Simulation summary

compound	symmetry	theory	ρ [g/cm^3]	formation energy ΔEcp relative to the most competing phases [meV/atom]	cohesive energy of the solid [eV/atom]	total density of states (TDOS) at EF [per eV per atom]
TaTe6V2	C2/m, monoclinic	r²SCAN+rVV10	7.17	51	4.11	0.33